At the r²SCAN-D4/SMD//B3LYP-D4 level, the wet-etch step in which aqueous OH⁻ breaks the Ge-H bond of SiGe (modeled as the cluster Ge(SiH3)(OH)2-H) (with 3 extra explicit water molecules and 1 M etchant, via an associative route) (remark: this method missed its lab check; ωB97M-V's barriers for Ge and SiGe are far above those from measured etch rates) shows a Gibbs energy of activation at 25 °C taken as the largest increase from the reactants or any preceding minimum of 75.3 kJ mol⁻¹ and a log10(k_Eyring/s⁻¹) per bond at 25 °C with 1 mol/L etchant of -0.4.

According to transition-state theory on PBE0-D3(BJ), the gas-phase reaction TiHI3 → TiI2 + HI (remark: not checked against measurements; the saddle lies below the separated products; the functionals disagree widely; the products need a change of spin) has a base-10 logarithm of the high-pressure limiting rate constant (in s⁻¹) at 200 °C of -5.4, a base-10 logarithm of the high-pressure limiting rate constant (in s⁻¹) at 300 °C of -1.9 and a base-10 logarithm of the high-pressure limiting rate constant (in s⁻¹) at 400 °C of 0.6.

According to RPBE, [1-210]-tilt (30-34) symmetric grain boundary in hexagonal close-packed titanium (remark: the same calculation in r2SCAN missed its lab check) has a GBE (grain boundary energy) of 0.620 J/m².

At the scalar-relativistic ωB97M-V level, the lithium–boron neutral-atom pair in isolation (lowest electronic state found, relative to the separated-atom limit) (remark: not checked against measurements) shows an interaction energy ΔE_int at 1.2 Å of 3.569 eV, an interaction energy ΔE_int at 1.3 Å of 2.091 eV, an interaction energy ΔE_int at 1.4 Å of 1.009 eV, an interaction energy ΔE_int at 1.5 Å of 0.247 eV, an interaction energy ΔE_int at 1.6 Å of -0.266 eV and an interaction energy ΔE_int at 1.8 Å of -0.894 eV.

According to ωB97X-D3(BJ), gaseous CF3CF2CHF2⁺ (doublet, cation of: 1,1,1,2,2,3,3-heptafluoropropane) has a zero point energy (ZPE) of 1.320 eV.

According to transition-state theory on HSE06-D3(BJ)//r²SCAN+rVV10, the reaction O-H* + Ti(OiPr)4 → O-Ti(OiPr)3* + iPrOH (first ligand exchange) on hydroxylated monoclinic ZrO2(001) with 7.5×10¹⁴ cm⁻² bridging OH groups (surface cell area 1.07 nm²) (remark: r2SCAN+rVV10 missed its lab check on barriers; crowded by its periodic images; the products lie above the transition state) has a log k (base 10, s⁻¹) referenced to the adsorbed state, T = 100 °C of 10.6, a log k (base 10, s⁻¹) referenced to the adsorbed state, T = 200 °C of 11.0, a log k (base 10, s⁻¹) referenced to the adsorbed state, T = 300 °C of 11.2 and a log k (base 10, s⁻¹) referenced to the adsorbed state, T = 400 °C of 11.4.

According to one-shot HSE06 on r²SCAN+rVV10 orbitals and geometries, a freestanding (101)-oriented tetragonal ZrO2 (P42/nmc) thin film with a thickness of 6 cation layers (planes indexed in a 3.6 × 3.6 × 5.2 Å lattice, bare surfaces, 2 yttrium replacing zirconium and 1 oxygen vacancy per 45 Å² cell, dopants in the middle of the film) (remark: not checked against measurements; the doped film is only metastable) has a solution energy E_sol with respect to C-type Y2O3 and monoclinic ZrO2 of -0.179 eV per Y.

According to r²SCAN with HSE06 band edges, Sb_Ge in zinc-blende GeSi in F-43m, no. 216 (chemical potentials referenced to the elemental phases) (remark: not checked against measurements) has an E_form (EF at midgap) of 0.82 eV and a thermodynamically stable charge state at EF = E_VBM + Eg/2 of 1 e.

According to transition-state theory on optB88-vdW//r²SCAN+rVV10, MoOCl4 adsorbed on amorphous Ta2O5 film surface with an areal OH density of 4.7/nm² (1.27 nm² supercell, gas pressure 10 Pa) (remark: not checked against measurements; includes a surface proton's move; one patch of a glass that a learned potential made; the slab has a lower form) has a log10(θ) at adsorption-desorption equilibrium for the intact molecule, 250 °C, reactions ignored of 0.0.

According to LAK on r²SCAN geometries, an O atom (bonded to 3 In and 1 Zn at 2.01 to 2.29 Å) in amorphous InGaZnO4 with a low mass density of 5.24 g cm⁻³ (defect-free quenched configuration #1) (remark: such values missed their lab check; a learned potential made the glass) has a ¹⁷O NMR quadrupolar coupling parameter C_Q of 1.91 MHz.

According to RPA+rSE@PBEsol//r²SCAN+rVV10, SiH4/bixbyite-Y2O3(111) (clean surface) (molecular adsorption, coverage 0.52 nm⁻²) (remark: not checked against measurements) has a ΔE_ads (negative means binding) of -0.69 eV.

At the r2SCAN level, Cu_Al in rhombohedral lanthanum aluminate in R-3c, no. 167 (ground-state configuration in each charge state) (remark: rough, as the host's stress is far from linear; not checked against measurements) shows a rate of change with pressure of ET − EV for the (0/-1) level of 28 meV/GPa and a d[EC − ε(0/-1)]/dP of -34 meV/GPa.